First-principles data

Compound	Theory	Remark	Result
Bi₂MoO₆(100) [Pca2₁] on top of MgAl₂O₄(110) [Fd3̄m]	r²SCAN+rVV10	-	work of separation W_sep 1.88 J/m2; shortest interatomic distance across the interface 1.83 Å; dipole potential step across the interface 0.184 eV
B₁₃C₂(0001) [R3̄m] on CaAl₄O₇(110) [C2/c]	r²SCAN+rVV10 with HSE06 band edges	this method failed a lab check: a barrier's change between two metals on one substrate	Schottky barrier to the conduction band 1.55 eV; Schottky barrier to the valence band 4.33 eV